First-principles data

Task: estimate the r²SCAN result for amorphous WN with one W atom replaced by Mg (mean value over the sites sampled) (remark: not checked against measurements; a learned potential made the glass; only 2 sites gave a value; sites were chosen for an easy hop of the host's atom).
Answer: binding energy to a neighbouring W vacancy (positive if they attract) 0.09 eV

Task: estimate the r²SCAN+rVV10 result for Hf(OiPr)4 adsorbed on amorphous Al2O3 with 7.2 OH per nm² (0.45 intact molecules per nm²) (remark: one small patch, and a learned potential made the glass; the surface is metastable, as it has a lower form).
Answer: shortest bond from adsorbate Hf to surface O 2.39 Å, shortest bond from adsorbate O to surface Al 1.84 Å, largest change in Hf-O bond length on adsorption 0.333 Å and largest change in C-O bond length on adsorption 0.029 Å